Simulation summary

Q: What does DFT-r2SCAN give for an orthorhombic Hf₅Co(113) slab in #63 (no spin)?
A: The work function is 3.65 eV.

Q: What does DFT-r2SCAN give for the (20-5) surface of Fe3Pd8 in C2/m?
A: The work function is 4.66 eV.

Q: What does DFT-r2SCAN give for a monoclinic Zr₄Co₂In₅(101̄) slab in #10?
A: The work function is 4.51 eV.

Task: estimate the DFT-r2SCAN result for an orthorhombic ZrCoSi(101) slab in #62.
Answer: work function 3.44 eV

Task: estimate the DFT-r2SCAN result for a tetragonal TiAu₄(121) slab in #87.
Answer: work function 4.95 eV

Task: estimate the DFT-r2SCAN result for the (100) surface plane of monoclinic Cr₂(PO₄)(P₂O₇) in #15.
Answer: work function 6.93 eV

Task: estimate the DFT-r2SCAN result for an orthorhombic Y₃Ni₂Si₂(001) slab in #71 (no spin).
Answer: work function 2.77 eV

Task: estimate the r2SCAN+rVV10 result for a monoclinic Hg₃Bi₄Sb₂(130) slab in #12.
Answer: work function 4.09 eV

Task: estimate the DFT-r2SCAN result for a monoclinic Y₃Zr₂N₄(001) slab in #12.
Answer: work function 3.61 eV

Task: estimate the DFT-r2SCAN result for a monoclinic TaV₅C₃(010) slab in #12.
Answer: work function 3.46 eV

Q: What does DFT-r2SCAN give for an orthorhombic Sc₃MgC₄(112) slab in #71?
A: The work function is 3.41 eV.

Q: What does DFT-r2SCAN give for a tetragonal Nb₃Al₂(201) slab in #127?
A: The work function is 4.47 eV.